Simulation summary

| Crystal | System | Theory | Remark | Result |
|---|---|---|---|---|
| amorphous In-Ga-O with In:Ga = 1:1 | In atom (with a share of the trapped electrons; neighbours O at 2.18, 2.22, 2.31, 2.40 and 2.51 Å; nearest metal Ga at 2.86 Å; 1.98 Å from the defect) at an O vacancy with one H 2.1 Å away (charge -1; as H on metal; the missing O was bonded to 2 In and 1 Ga; the metals nearest to the vacant site are Ga at 1.6 Å, In at 2.0 Å, In at 2.2 Å, In at 3.7 Å and Ga at 3.7 Å) | DFT-r2SCAN | such values missed their lab check, which had only other elements; a learned potential made the glass; it may ionize in a larger cell; metals trap two of the electrons, and in HSE06 such forms are almost never as stable as charge +1 | C_Q (e²qQ/h) of ¹¹⁵In 295 MHz; electric field gradient asymmetry parameter 0.24 |
| amorphous In-Zn-O with In:Zn = 1:2 | In atom (bonded to 6 O; 3.75 Å from the defect) at interstitial H (charge -1; as H on metal; nearest metals Zn at 1.6 Å, In at 1.8 Å, Zn at 2.4 Å, Zn at 2.9 Å and Zn at 3.1 Å) | HSE06 on r2SCAN geometries | such values missed their lab check, which had only other elements; a learned potential made the glass; usually not the lowest form at this charge; the sign means little, as η is near 1 | C_Q (e²qQ/h) of ¹¹⁵In 129 MHz |
| amorphous In-Ga-Zn oxide (In:Ga:Zn = 5:1:3) | In atom (bonded to 5 O; 2.68 Å from the defect) at interstitial H (charge -1; as H on metal; nearest metals Zn at 1.7 Å, In at 1.9 Å, In at 2.7 Å, In at 3.3 Å and Ga at 3.3 Å) | LAK on r2SCAN geometries | such values missed their lab check, which had only other elements; a learned potential made the glass; usually not the lowest form at this charge | C_Q (e²qQ/h) of ¹¹⁵In 265 MHz |
| amorphous In-Ga-O with In:Ga = 2:1 | In atom (bonded to 5 O; to 6 O without the defect; 2.65 Å from the defect) at an O vacancy (charge +2; the missing O was bonded to 2 In and 1 Ga; nearest metals Ga at 2.6 Å, In at 2.6 Å, In at 2.8 Å, In at 3.2 Å and In at 3.4 Å) | LAK on r2SCAN geometries | such values missed their lab check, which had only other elements; a learned potential made the glass; includes a lasting rearrangement of the glass | C_Q (e²qQ/h) of ¹¹⁵In 261 MHz |
| amorphous In-Ga-Zn oxide (In:Ga:Zn = 2:3:1) | In atom (neighbours O at 2.00, 2.04, 2.08 and 2.12 Å; nearest metal Zn at 2.93 Å; 2.39 Å from the defect) at an O vacancy (charge +2; the missing O was bonded to 3 In and 1 Ga; nearest metals In at 2.4 Å, In at 2.4 Å, In at 2.5 Å, Ga at 2.6 Å and Ga at 2.6 Å) | DFT-r2SCAN | such values missed their lab check, which had only other elements; a learned potential made the glass; includes a lasting rearrangement of the glass | C_Q (e²qQ/h) of ¹¹⁵In 196 MHz; electric field gradient asymmetry parameter 0.56 |
| a-In–Ga–Zn–O with cation ratio In:Ga:Zn = 3:1:1 | In atom (bonded to 6 O at 2.12 to 2.34 Å), quenched, defect-free, sample ID 5 | LAK on r2SCAN geometries | such values missed their lab check, which had only other elements; a learned potential made the glass | C_Q (e²qQ/h) of ¹¹⁵In -109 MHz |
| a-In–Ga–Zn–O with cation ratio In:Ga:Zn = 1:3:2 | In atom (bonded to 6 O; 3.74 Å from the defect) at an O vacancy holding two H (charge +2; as one H on metal and a hydroxyl; the missing O was bonded to 2 Ga and 2 Zn; nearest metals Zn at 1.5 Å, Ga at 1.9 Å, Zn at 2.2 Å, Ga at 2.3 Å and Ga at 3.3 Å) | HSE06 on r2SCAN geometries | such values missed their lab check, which had only other elements; a learned potential made the glass; the sign means little, as η is near 1 | C_Q (e²qQ/h) of ¹¹⁵In -250 MHz |
| amorphous In-Ga-Zn oxide (In:Ga:Zn = 3:1:2) | In atom (bonded to 6 O; 3.95 Å from the defect) at interstitial H (charge +1; as a hydroxyl; nearest metals Zn at 2.4 Å, In at 2.5 Å, Zn at 2.7 Å, In at 2.8 Å and Ga at 2.8 Å) | LAK on r2SCAN geometries | such values missed their lab check, which had only other elements; a learned potential made the glass | C_Q (e²qQ/h) of ¹¹⁵In -284 MHz |
| amorphous In-Ga oxide (In:Ga = 1:2) | In atom (bonded to 6 O; 3.91 Å from the defect) at an O vacancy holding two H (charge +2; as one H on metal and a hydroxyl; the missing O was bonded to 2 In and 1 Ga; nearest metals Ga at 1.9 Å, In at 2.7 Å, Ga at 3.0 Å, Ga at 3.2 Å and In at 3.4 Å) | HSE06 on r2SCAN geometries | such values missed their lab check, which had only other elements; a learned potential made the glass | C_Q (e²qQ/h) of ¹¹⁵In -201 MHz |
| a-In–Ga–Zn–O with cation ratio In:Ga:Zn = 4:1:1 | In atom (with a share of the trapped electrons; neighbours O at 2.12, 2.19, 2.24 and 2.30 Å; nearest metal Zn at 2.99 Å; 5.56 Å from the defect) at interstitial H (charge -1; as a hydroxyl; nearest metals In at 2.4 Å, Ga at 2.5 Å, In at 2.5 Å, In at 2.6 Å and Zn at 2.7 Å) | HSE06 on r2SCAN geometries | such values missed their lab check, which had only other elements; a learned potential made the glass; it may ionize in a larger cell; metals trap two of the electrons, and in HSE06 such forms are almost never as stable as charge +1; includes a lasting rearrangement of the glass | C_Q (e²qQ/h) of ¹¹⁵In 298 MHz; electric field gradient asymmetry parameter 0.38 |
| a-In2O3 | In atom (bonded to 6 O at 2.14 to 2.38 Å), quenched, defect-free, sample ID 7 | LAK on r2SCAN geometries | such values missed their lab check, which had only other elements; a learned potential made the glass | C_Q (e²qQ/h) of ¹¹⁵In 136 MHz |
| amorphous In-Zn-O with In:Zn = 2:1 | In atom (bonded to 5 O; to 6 O without the defect; 2.42 Å from the defect) at an O vacancy holding two H (charge +2; as one H on metal and a hydroxyl; the missing O was bonded to 4 In; nearest metals In at 1.9 Å, In at 2.4 Å, In at 2.5 Å, In at 2.9 Å and Zn at 3.5 Å) | LAK on r2SCAN geometries | such values missed their lab check, which had only other elements; a learned potential made the glass | C_Q (e²qQ/h) of ¹¹⁵In 171 MHz |
| a-In–Ga–Zn–O with cation ratio In:Ga:Zn = 2:1:3 | In atom (bonded to 6 O at 2.10 to 2.44 Å), quenched, defect-free, sample ID 7 | r2SCAN with semicore states | such values missed their lab check, which had only other elements; a learned potential made the glass | C_Q (e²qQ/h) of ¹¹⁵In 194 MHz |
| amorphous In-Ga-Zn oxide (In:Ga:Zn = 1:2:1) | In atom (bonded to 5 O at 2.06 to 2.19 Å), defect-free, quenched sample 5 | LAK on r2SCAN geometries | such values missed their lab check, which had only other elements; a learned potential made the glass | C_Q (e²qQ/h) of ¹¹⁵In 326 MHz |
| a-In–Ga–Zn–O with cation ratio In:Ga:Zn = 3:2:1 | In atom (bonded to 6 O; 3.73 Å from the defect) at an O vacancy holding two H (charge 0; as two H on metals; the missing O was bonded to 3 In and 1 Ga; nearest metals In at 2.1 Å, Ga at 2.2 Å, In at 2.4 Å, In at 2.4 Å and Ga at 3.7 Å) | DFT-r2SCAN | such values missed their lab check, which had only other elements; a learned potential made the glass | C_Q (e²qQ/h) of ¹¹⁵In -228 MHz; electric field gradient asymmetry parameter 0.41 |
| a-In–Ga–Zn–O with cation ratio In:Ga:Zn = 10:1:1 | In atom (bonded to 6 O at 2.05 to 2.40 Å), quenched, defect-free, sample ID 7 | LAK on r2SCAN geometries | such values missed their lab check, which had only other elements; a learned potential made the glass | C_Q (e²qQ/h) of ¹¹⁵In -372 MHz |